Computed values

When Zn2HgCdSe4 (Cm, no. 8) is calculated with PET-OMat-S (machine-learned potential), the cell volume per atom is 26.9 Å^3/atom.
We ran r2SCAN meta-GGA on Mo3Nb6Zr2Hf (Cmmm, no. 65) and found that its density of states within about 0.4 eV of the Fermi energy is 1.119 states/eV per atom, its polycrystalline shear modulus in the Voigt-Reuss-Hill approximation is 43.10 GPa, its E_Hill is 118.4 GPa, its max. Γ phonon freq. (computed cell) is 228.3 cm⁻¹, its E_mix (ref. HfNb2Mo and ZrNb2Mo, both P4/mmm) is 0.726 meV atom⁻¹ and its ν (Hill average) is 0.374.
When BAl2P2As (I-4m2, no. 119) is calculated with PBEsol+D3(BJ), the cell volume per atom is 17.6 Å^3/atom.
We ran PET-MAD-S 1.6 (machine-learned potential) on PtNaRbC2 (P3m1, no. 156) and found that its min. optical phonon freq. at Γ (imag. as negative) is 29.43 cm⁻¹.
When dilithium oxide (Fm-3m, no. 225) (biaxial ε∥ = +0.8%, (110) plane) is calculated with DFT (PBEsol), the static k value is 7.6. Experimentally, unstrained Li2O (Fm-3m) has a static permittivity of 6 (at 7-15 GHz, before irradiation, microwave cavity perturbation).
When Rh6Hf2C (Fm-3m, no. 225) is calculated with MACE-MPA-0 (machine-learned potential), the ΔHf is -0.74 eV atom⁻¹.
We ran GFN1-xTB (tight binding) on AlB3As4 (R3m, no. 160) (at 16 gigapascals) and found that its density of states within about 0.2 eV of the Fermi energy is 0.087 states/eV per atom.
We ran DFT (PBEsol) on low-pressure magnesium boronitride (uniaxial strain ε = +1.5% along [1-100]) (remark: doubtful) and found that its mean high-frequency relative permittivity is 4.240 and its polarization-averaged long-wavelength refractive index is 2.059.